Simulation summary

Calculations on a free-standing (011) film of 4 cation layers cut from polar orthorhombic (Pca21) HfO2 (polar axis c, bare) with LDA on r2SCAN+rVV10 geometries (remark: not checked against measurements; it may have no barrier to the lower form; only metastable) yield a vacuum level at the polarization's positive face minus that at its negative face of -0.61 eV.